First-principles data

We ran transition-state theory on optB88-vdW//r2SCAN+rVV10 on (cyclopentadienyl)tris(dimethylamido)hafnium adsorbed on a full inhibitor layer of butyltrihydroxysilane (bound by Si(nBu)(OH)3 → SiC4H11O3* + ½ H2; 5.1 per nm²), less one molecule per cell, on bare Ru(0001) (1.57 nm² cell) (remark: not checked against measurements; the reference layer relaxed to a lower form; with estimated vibrations) and found that its log10 of the rate constant for non-dissociative desorption in s⁻¹ at 150 °C is 9.2, its log10 of the rate constant for non-dissociative desorption in s⁻¹ at 250 °C is 11.1 and its log10 of the rate constant for non-dissociative desorption in s⁻¹ at 350 °C is 12.4. We ran transition-state theory on optB88-vdW//r2SCAN+rVV10 on (2,4-dimethylpentadienyl)(ethylcyclopentadienyl)ruthenium adsorbed on a full inhibitor layer of acetylacetone (enol) (bound by Hacac → C5H7O2* + ½ H2; 2.7 per nm²) on pristine Cu(111) (supercell area 1.48 nm², p_gas = 10 Pa) (remark: not checked against measurements; with estimated vibrations) and found that its base-10 logarithm of the equilibrium fractional coverage of the intact adsorbate at 250 °C, without reactions is -8.1. We ran r2SCAN+rVV10 on bis(ethylcyclopentadienyl)ruthenium adsorbed on TiN(111) surface with 1 ML of F at the lattice positions of the next N layer (in-plane cell area 0.93 nm²) and found that its d(H_ads–F_surf), shortest is 2.38 Å and its Bader net charge of the adsorbate is 0.05 e. When the reaction O-H* + Hf(OiPr)4 → O-Hf(OiPr)3* + iPrOH (Hf(OiPr)4 = tetraisopropoxohafnium) at a full inhibitor layer of bis(dimethylamino)dimethylsilane (bound by SiMe2(NMe2)2 + H* → SiC4H12N* + C2H7N; 1.7 per nm²) on amorphous HfO2 with 6.7×10¹⁴ OH/cm² (supercell area 1.19 nm², p_gas = 10 Pa) is calculated with transition-state theory on ωB97M-V//r2SCAN+rVV10 (remark: not checked against measurements; a surface atom is drawn up, over an unknown barrier; one patch of a glass that a learned potential made; with estimated vibrations), the Arrhenius activation energy for desorption of the gaseous product at 250 °C is 0.79 eV and the log10(k_des/s⁻¹) of the gaseous product at 250 °C is 9.7. When the reaction O-[C3H9Si]* + SiH2I2 → O-SiH2I* + [C3H9Si]I at a full inhibitor layer of (dimethylamino)trimethylsilane (bound by SiMe3(NMe2) + H* → SiC3H9* + C2H7N; 2.8 per nm²) on amorphous SiO2 with 4.1×10¹⁴ OH/cm² (supercell area 1.45 nm², p_gas = 10 Pa) is calculated with transition-state theory on r2SCAN+rVV10 (remark: not checked against measurements; one patch of a glass that a learned potential made; the slab has a lower form; with estimated vibrations), the base-10 logarithm of the Arrhenius A factor for reaction from the adsorbed precursor state in s⁻¹ at 400 °C is 12.0 and the log10 of the rate constant from the adsorbed state in s⁻¹ at 400 °C is -5.1. We ran optB88-vdW//r2SCAN+rVV10 on the reaction AlMe2(OiPr) → AlC4H10O* + CH3* (AlMe2(OiPr) = isopropoxodimethylaluminium) at a full inhibitor layer of aniline (bound by aniline → C6H6N* + ½ H2; 2.7 per nm²) on pristine W(110) (in-plane cell area 1.48 nm²) (remark: not checked against measurements; an unconfirmed saddle; the inhibitors move aside, over an unknown barrier; the top may be a constrained point on the way into the layer) and found that its apparent barrier (transition state vs. separated reactants) is 0.00 eV, its energy barrier with respect to the adsorbed state is 1.31 eV and its transition-state destabilization by the inhibitor (positive if raised), inhibited minus uninhibited surface at their respective best sites is 2.54 eV.